First-principles data

When GeSi5C5Sn in P3m1 is calculated with PW91, the N(E) within ~0.4 eV of E_F is 0.121 states/eV per atom.